{"compound": "CdGa2InZn2", "space_group": "P4mm, tetragonal", "method": "DFT-LDA", "remark": "doubtful: it includes the strain energy of another functional's geometry", "alloy formation enthalpy from the P4/nmm parent compounds ZnInGa and ZnCdGa [meV per atom]": 2.316}
{"compound": "CdGa4In3Zn4", "space_group": "I4mm, tetragonal", "method": "vdW-DF3-opt2", "remark": "doubtful", "alloy formation enthalpy from the P4/nmm parent compounds ZnInGa and ZnCdGa [meV per atom]": 2.816}